Simulation summary

r²SCAN run on thorium(IV) nitride (Th3N4) (R-3m), (0001) surface, N termination above Th, from the bulk band edges finished: CBM depth below vacuum = 2.64 eV
r2SCAN+U run on lithium manganese oxide (LiMn2O4) (C2/m), (110) surface, Li termination above 3 O, from the bulk band edges finished: CBM depth below vacuum = 5.01 eV